Simulation summary

As measured, Bi4SnSe7 (trigonal) has a density of 7.324 g/cm³ (calculated from X-ray cell).
Task: estimate the r2SCAN+rVV10 result for Bi₄SnSe₇ (P3̄m1).
Answer: shear modulus G 21.7 GPa, E 54.2 GPa, Poisson's ratio 0.25, mass density 7.27 g/cm^3, hydrostatic bulk modulus 33.1 GPa and universal elastic anisotropy (AU) 1.5

Q: What does GW (G₀W₀@r2SCAN) give for BaAg2SiSe3S (P1)?
A: The theoretical E_gap is 1.57 eV.

Task: estimate the r²SCAN result for NaRuO₂ (C2/m).
Answer: nearest-neighbour Ru–O distance 2.07 angstrom and nearest-neighbour Na–O distance 2.34 angstrom

Task: estimate the HSE result for K2BaSbF (P4/mmm).
Answer: theoretical E_gap 1.15 eV

Q: What does r²SCAN give for Pd₄CuAgAu₂ (P4/mmm)?
A: The electronic density of states at the Fermi level N(EF) is 0.49 per eV per atom.

Q: What does r2SCAN+rVV10 give for CsHg₂S₂Cl (Pmmn)?
A: The average net Bader charge per Cs atom is 0.84 e, the average net Bader charge per Hg atom is 0.57 e, the average net Bader charge per S atom is -0.58 e and the average net Bader charge per Cl atom is -0.81 e.

Q: What does r²SCAN give for Pt₂TiSn (Cmcm)?
A: The product of resistivity and electron mean free path along the least favourable axis is 24.9 ×10⁻¹⁶ Ω m².

Q: What does r²SCAN give for V2Re (I4/mmm)?
A: The free-carrier plasma energy without interband screening is 6.01 eV, the smallest principal value of unscreened ħω_p is 5.55 eV, the ħω of the lowest plasmon is 12.55 eV, the solar absorptivity of the opaque material is 38 %, the T_lum (film thickness 10 nm) is 16 % and the hyperbolic window width is 0.00 eV.

Q: What does r²SCAN give for La3Pd2Ge4 (C2/m)?
A: The elastic constant C44 is 38.9 GPa, the elastic constant C55 is 49.3 GPa, the elastic constant C66 is 40.8 GPa, the elastic constant C15 is -13.9 GPa, the elastic constant C25 is -14.5 GPa and the elastic constant C35 is -18.6 GPa.

Q: What does HSE give for Li₂FeCr(PO₄)₂ (P2₁/m)?
A: The theoretical lowest direct bandgap is 3.57 eV.

Task: estimate the r2SCAN+rVV10 result for MoO2Cl2·H2O (Pmn21).
Answer: electron m* (∥ b) 1.2 m₀ and electron effective mass along [100] 30 m₀

In the lab, CdO (cubic, Fm-3m) shows an electronic permittivity of 5.3. In the lab, CdO (phase not stated) shows a refractive index of 2.49 (lithium light).
Q: What does r2SCAN shifted to the HSE06 gap give for CdO (P63/mmc)?
A: The static refractive index n(0) is 2.22, the ε∞ is 4.95, the refractive index at 589 nm is 2.27, the optical anisotropy Δn in the long-wavelength limit is 0.032, the birefringence at a wavelength of 589 nm is 0.263 and the direct-transition absorption onset at α = 1 × 10⁴ cm⁻¹ is 1.39 eV.